Task: estimate the GGA-PBEsol result for HfZrNb2O8 (space group Pmm2) (-1% biaxial strain in the (001) plane).
Answer: cell parameter a 3.517 angstrom, unit-cell parameter b 7.012 angstrom, unit-cell parameter c 5.096 angstrom, crystal density 7.710 g cm⁻³, average nearest-neighbour interatomic distance 2.037 angstrom and smallest first-neighbour distance of niobium 2.005 angstrom